We ran r²SCAN on an O atom (bonded to 2 Ga and 1 Zn; 3.80 Å from the defect) at interstitial H (charge +1; as a hydroxyl; nearest metals Ga at 2.4 Å, In at 2.7 Å, Ga at 2.8 Å, Zn at 2.9 Å and Ga at 2.9 Å) in amorphous InGaZnO4 of low density (5.53 g/cm³) (remark: such values missed their lab check; a learned potential made the glass) and found that its electric quadrupole coupling constant C_Q of the O-17 nucleus is 4.88 MHz and its EFG asymmetry parameter η is 0.55.